Compound & Symmetry & Functional & Result \\
\hline
Ca$_{2}$Rh$_{12}$Si$_{7}$ & No. 147 & DFT-r2SCAN & field gradient Vzz (Ca) -0.59 ×10²¹ V/m²; field gradient's asymmetry (Ca) 0.00; quadrupole coupling size (Ca) 0.579 MHz; highest NQR line (Ca) 0.124 MHz \\
NiTeS & No. 31 & DFT-r2SCAN & field gradient Vzz (S) 14.3 ×10²¹ V/m²; field gradient's asymmetry (S) 0.13; quadrupole coupling size (S) 24.1 MHz; highest NQR line (S) 12.1 MHz \\
Zn$_{2}$CrWO$_{6}$ & No. 14 & r2SCAN+U & field gradient Vzz (Zn) -5.02 ×10²¹ V/m²; field gradient's asymmetry (Zn) 0.45; quadrupole coupling size (Zn) 14.8 MHz; highest NQR line (Zn) 4.28 MHz; field gradient Vzz (Cr) 2.73 ×10²¹ V/m²; field gradient's asymmetry (Cr) 0.68 \\
Ti5Te & Cmmm & DFT-r2SCAN & field gradient Vzz (Te) 7.76 ×10²¹ V/m²; field gradient's asymmetry (Te) 0.32 \\
CaYCuS$_{3}$ & No. 62 & DFT-r2SCAN & field gradient Vzz (Cu) 1.56 ×10²¹ V/m²; field gradient's asymmetry (Cu) 0.18; quadrupole coupling size (Cu) 8.29 MHz; highest NQR line (Cu) 4.17 MHz \\
BaCu$_{2}$SnS$_{4}$ & No. 152 & DFT-r2SCAN & field gradient Vzz (Ba) 7.57 ×10²¹ V/m²; field gradient's asymmetry (Ba) 0.35; quadrupole coupling size (Ba) 43.2 MHz; highest NQR line (Ba) 22.0 MHz; field gradient Vzz (Cu) -1.57 ×10²¹ V/m²; field gradient's asymmetry (Cu) 0.51 \\
Rb$_{2}$BeTiSe$_{4}$ & No. 70 & r2SCAN+rVV10 & field gradient Vzz (Se) 9.45 ×10²¹ V/m²; field gradient's asymmetry (Se) 0.03 \\
TiWC & No. 14 & DFT-r2SCAN & field gradient Vzz (C) 0.21 ×10²¹ V/m²; field gradient's asymmetry (C) 0.37 \\
BaPt$_{2}$GaSn & No. 129 & DFT-r2SCAN & field gradient Vzz (Ba) -2.91 ×10²¹ V/m²; field gradient's asymmetry (Ba) 0.00; quadrupole coupling size (Ba) 16.6 MHz; highest NQR line (Ba) 8.30 MHz; field gradient Vzz (Ga) 3.88 ×10²¹ V/m²; field gradient's asymmetry (Ga) 0.00 \\
LaAg2Al & P63/mmc & DFT-r2SCAN & field gradient Vzz (Al) 1.03 ×10²¹ V/m²; field gradient's asymmetry (Al) 0.00; quadrupole coupling size (Al) 3.64 MHz; highest NQR line (Al) 1.09 MHz \\
TlFe$_{2}$PdCl$_{8}$ & No. 12 & r2SCAN+U+rVV10 & field gradient Vzz (Tl) -8.94 ×10²¹ V/m²; field gradient's asymmetry (Tl) 0.10; field gradient Vzz (Fe) 4.25 ×10²¹ V/m²; field gradient's asymmetry (Fe) 0.46 \\
CoCu$_{3}$Ga$_{6}$ & No. 156 & DFT-r2SCAN & field gradient Vzz (Co) 2.85 ×10²¹ V/m²; field gradient's asymmetry (Co) 0.00; quadrupole coupling size (Co) 29.0 MHz; highest NQR line (Co) 6.20 MHz \\